Computed values

With r²SCAN, we obtain for Li2B11C3 [No. 8] (remark: the magnetic order is undecided) a magnetization M of 0.0 μB per atom.

With r²SCAN+rVV10, we obtain for ilmenite-type MnSnO3 [No. 148] a magnetization M of 0.0 μB per atom.

Calculations on MnFe3O5 [No. 63] with r²SCAN+U yield a magnetization M of 0.1 μB per atom.

Calculations on RuO(SeO3) [No. 12] with r²SCAN+rVV10 yield a magnetization M of 0.0 μB per atom.

Calculations on NiSe3I2 [P-1] with r²SCAN+rVV10 yield a magnetization M of 0.0 μB per atom.

With HSE06+D3, we obtain for LaBiS3 [No. 11] a magnetization M of 0.0 μB per atom.

Calculations on SrI2 [No. 87] with r²SCAN+rVV10 yield a magnetization M of 0.0 μB per atom.

With r²SCAN, we obtain for Ca2GaAs [No. 63] a magnetization M of 0.0 μB per atom.